A Ga atom (bonded to 5 O; to 4 O without the defect; 3.85 Å from the defect) at an O vacancy holding one H (charge -1; as H on metal; the missing O was bonded to 1 In, 1 Ga and 1 Zn; nearest metals Zn at 1.6 Å, In at 2.0 Å, Ga at 2.5 Å, Zn at 3.1 Å and Zn at 3.5 Å) in amorphous InGaZnO4 quenched at 270 K/ps was studied in LAK on r2SCAN geometries (remark: such values missed their lab check; a learned potential made the glass; it may ionize in a larger cell; metals trap two of the electrons, and in HSE06 such forms are almost never as stable as charge +1; includes a lasting rearrangement of the glass; the sign means little, as η is near 1), where its quadrupole coupling C_Q of ⁷¹Ga equals -16.7 MHz.